Computed values

interstitial carbon close to the interface of SiO2 with the (1-100) face of 4H-SiC, 0.9 Å into the 4H-SiC from interface 1, bonded to 3 C at charge +2, bonded to 3 C + 1 Si at charge -4; HSE06 (remark: one site in one model; includes a wider rearrangement of the stack; the defect moves or rebonds away from this site; not converged with the cell's size; an unsure charge correction; this method missed its lab check); transition level above valence band of 4H-SiC (0/-2) 2.21 eV; transition level below conduction band of 4H-SiC (0/-2) 0.93 eV; transition level above valence band of amorphous SiO2 (0/-2) 4.36 eV; transition level below conduction band of amorphous SiO2 (0/-2) 3.12 eV; transition level above valence band of 4H-SiC (-2/-3) 2.72 eV; transition level below conduction band of 4H-SiC (-2/-3) 0.42 eV